Computed values

Crystal & Case & Theory & Remark & Length of the shortest adsorbate-to-surface Al-O bond [Å] & Largest Δr(Al–C) upon adsorption [Å] \\
\hline
AlEt3 adsorbed on dried amorphous SiO2, with strained, exposed Si and 1.4 free OH per nm² & coverage 0.69 per nm², intact & r2SCAN+rVV10 & one small patch, and a learned potential made the glass; the surface is metastable, as it has a lower form; at best metastable, as a reacted form is lower in r2SCAN+rVV10 & 2.05 & 0.022 \\